Computed values

Calculations on the reaction Si3H8(g) → Si3H7* + H* (dissociative adsorption) at neighbouring atoms of two dimers in one row (bare Si and bare Si) on clean Si(001) 2×1 (surface cell area 2.36 nm²) with transition-state theory on HSE06-D3(BJ)//r²SCAN+rVV10 (remark: r2SCAN+rVV10 missed its lab check on barriers) yield a log10 of the rate constant of crossing the barrier in s⁻¹ (from the adsorbed state, 1000 °C) of 10.9.

With transition-state theory on HSE06-D3(BJ)//r²SCAN+rVV10, we obtain for the etch step (*Ge)2(*GeH)Si(OH) + H2O(g) + H2O(g) → (*Ge)2Si(OH)2 + *GeH2 + H2O(g) (H2O breaking the Si-Ge dimer bond, with a second H2O as the proton's relay) on H-terminated Si0.5Ge0.5(100)-(2×1) with one H per dimer atom (Si site, starting coordination 1 O (1.66 Å) + 3 Ge (2.39, 2.39, 2.46 Å), rupture of the 2.46 Å bond, lateral cell area 1.22 nm²) (remark: r2SCAN+rVV10 missed its lab check on barriers; one random arrangement of the alloy) a log10 of the rate constant of crossing the barrier in s⁻¹ (from the adsorbed state, 25 °C) of -5.3, a log10 of the rate constant of crossing the barrier in s⁻¹ (from the adsorbed state, 250 °C) of 1.7 and a log10 of the rate constant of crossing the barrier in s⁻¹ (from the adsorbed state, 600 °C) of 5.4.